First-principles data

[r²SCAN] GaAs, N–vacancy complex (N_As–V_As), charge -1, atom: As with 4 Ga at 2.43 to 2.54 Å, 3.9 Å from the defect: ground-state Bader charge of As = -0.68 e, Δq_Bader(As) relative to the pristine bulk = -0.01 e
[ωB97X-D3(BJ)] entrance-channel complex of the gas-phase WOF4 + SiH2Cl2 → WOClF3 + SiH2ClF exchange reaction, calculated as a singlet: ΔS(298 K, 1 bar) relative to separated reactants = -146.7 J/(mol K), Hirshfeld charge of the first reactant fragment = -0.12 e